Q: What does DFT (LDA) give for Ge3BiGaTe6 (space group Cm, monoclinic)?
A: The mean density of states in a window of roughly ±0.4 eV centred on EF is 0.353 states/eV per atom.

Q: What does MS-B86bl give for the Ti2PtCuAl2(11-20) surface (space group P-6m2, hexagonal) (8.7 Å film)?
A: The mean density of states in a window of roughly ±0.2 eV centred on EF is 0.940 states/eV per atom.

Q: What does optB88-vdW give for substitutional Sn on the In site (Sn(In)) in La3RhAg2In3 (space group P31m, trigonal) (1 in 9)?
A: The mean density of states in a window of roughly ±0.4 eV centred on EF is 0.866 states/eV per atom.

Task: estimate the DFT-PBEsol result for the Sc4SiPS2(100) surface (space group I-4m2, tetragonal) (7.9 Å film).
Answer: specific surface energy 0.84 J/m²